Computed values

At the r2SCAN level, Ti2TaPt in P42/mmc shows a compression modulus of 192 GPa.

At the r2SCAN+rVV10 level, C18H22Cl4N10O3Re2 in C2/m shows an electron effective mass m* of 31.00 m₀.

According to r2SCAN, Ir4La2GeSb3 in P-4m2 has a Ge 4s orbital occupancy per atom of 1.4, a germanium 4s band centre (filled states only, Fermi level at zero) of -9.06 eV, a Ge 4p orbital occupancy per atom of 2.7, a germanium 4p band centre (filled states only, Fermi level at zero) of -3.66 eV, a Sb 5s orbital occupancy per atom of 1.5 and an antimony 5s band centre (filled states only, Fermi level at zero) of -10.65 eV.

At the r2SCAN level, the Ba-Mg-Ga compound BaMg4Ga2 in Cmmm shows a real relative permittivity (n² − k²) at 633 nm of -8.0 and an imaginary part of the dielectric function at 633 nm of 22.

At the r2SCAN level, Mn3Fe5 in Pmm2 shows a manganese 3d density of states at the Fermi energy per eV per manganese atom of 0.54 and an iron 3d density of states at the Fermi energy per eV per iron atom of 0.75.

According to r2SCAN+rVV10, sodium manganese chromium telluride (Na3Mn2CrTe6) in C2/m has an electronic density of states at the Fermi level N(E_F) of 0.34 per eV per atom.

According to r2SCAN, the Ti-Ag compound TiAg2 in P4/nmm has an unscreened Drude plasma frequency ħω_p of 4.99 eV, a minimum Drude plasma frequency over polarization directions of 4.54 eV, a ħω of the lowest plasmon of 9.52 eV, a negative of the ratio of the real to the imaginary part of the permittivity at 633 nm of 0.29, an opaque-surface solar absorptance α_sol of 33 % and a light transmittance τ_v of a 10 nm layer of 18 %.

According to r2SCAN, ordered Sr0.5Ca0.5Au2Zn in R-3m has a V/N of 22.3 Å³/atom.

At the r2SCAN level, Sc6AsS3 in P21/m shows a Sc 3d orbital occupancy per atom of 2.0, a scandium 3d band centre (filled states only, Fermi level at zero) of -2.23 eV, an As 4s orbital occupancy per atom of 1.6, an arsenic 4s band centre (filled states only, Fermi level at zero) of -11.58 eV, an As 4p orbital occupancy per atom of 4.0 and an arsenic 4p band centre (filled states only, Fermi level at zero) of -3.48 eV.

According to r2SCAN+U, barium niobium molybdenum oxide (Ba3Nb2MoO9) in P-3m1 has a μ_0M_s of 0.11 T and a spin polarization at the Fermi level of -100 %.

According to HSE06, Ba3O5C in I4/mcm has a calculated direct band gap of 5.26 eV and a calculated energy gap including spin-orbit interaction of 5.20 eV.

At the r2SCAN level, the V-Ga-Sn compound V2GaSn2 in Cmce shows a net magnetization of 0.00 Bohr magnetons per atom.

According to r2SCAN, La2ScMgO in P4/mmm has an average Bader volume of La of 29.5 Å3, an average Bader volume of Sc of 25.5 Å3, an average Bader volume of Mg of 24.1 Å3 and an average Bader volume of O of 13.3 Å3.

According to r2SCAN+U, SmFe3B4O12 in R32 has an average Bader charge of Sm of 2.30 e, an average Bader charge of Fe of 2.02 e, an average Bader charge of B of 2.42 e and an average Bader charge of O of -1.50 e.

According to r2SCAN, Zr3CoRh2 in Cmmm has an average Bader volume of Zr of 13.9 Å3, an average Bader volume of Co of 17.9 Å3 and an average Bader volume of Rh of 22.2 Å3.

According to r2SCAN, Cs2ThO3 in C2/m has an electric field gradient (EFG) V_zz at thorium nuclei of 12.6 ×10²¹ V/m², a quadrupole asymmetry parameter for thorium of 0.22, a Th quadrupolar coupling constant C_Q (absolute value) of 951 MHz and a position of the highest-frequency peak in the thorium NQR spectrum of 282 MHz.

At the r2SCAN level, LiGdO2 in Pnma shows an electric field gradient (EFG) V_zz at lithium nuclei of -0.26 ×10²¹ V/m², a quadrupole asymmetry parameter for lithium of 0.08, a Li quadrupolar coupling constant C_Q (absolute value) of 0.255 MHz, a position of the highest-frequency peak in the lithium NQR spectrum of 0.128 MHz, an electric field gradient (EFG) V_zz at gadolinium nuclei of 7.54 ×10²¹ V/m² and a quadrupole asymmetry parameter for gadolinium of 0.70.

According to r2SCAN+rVV10, francium scandium plutonium selenide (FrScPuSe5) in Cmcm has a shortest Se–Se distance of 2.35 Å, a nearest-neighbour bond length d(Sc–Se) of 2.69 Å, a nearest-neighbour bond length d(Pu–Se) of 2.89 Å and a nearest-neighbour bond length d(Fr–Se) of 3.66 Å.

According to r2SCAN, Y3InO in P63/mmc has an average Bader charge of Y of 1.34 e, an average Bader charge of In of -2.40 e and an average Bader charge of O of -1.55 e.

At the r2SCAN level, titanium manganese phosphide (TiMnP) in Pnma shows a Ti atomic magnetic moment μ(Ti) of -0.27 μB and a Mn atomic magnetic moment μ(Mn) of 2.33 μB.

According to r2SCAN+U, Tl2WF6 in P21/c has an electron effective mass m* of 42.00 m₀.

According to HSE06, platinum iridium oxide (PtIrO4) in P2/m has a magnitude of the largest Ir magnetic moment within atomic spheres of 0.45 μB.

At the r2SCAN level, lanthanum palladium copper germanide (La2PdCuGe4) in Amm2 shows an average Bader charge of La of 1.54 e, an average Bader charge of Pd of -0.82 e, an average Bader charge of Cu of -0.30 e and an average Bader charge of Ge of -0.49 e.

At the r2SCAN+U level, chromium niobium oxide (CrNb2O6) in P42/mnm shows a ratio of bulk to shear moduli (K/G) of 2.18, a longitudinal sound velocity v_L of 8.33 km/s, a v_t of 4.44 km/s, an average sound velocity of 4.97 km/s, a Debye temperature θ_D of 661 K and a minimum lattice thermal conductivity κ_min of 1.9 W/(m K).